Simulation summary

Ti2TaNbO8 [Immm] / PBE (remark: doubtful: it includes the strain energy of another functional's geometry) / energy of mixing from TiTaO4 and TiNbO4 in the Cmmm structure: -2.957 meV/atom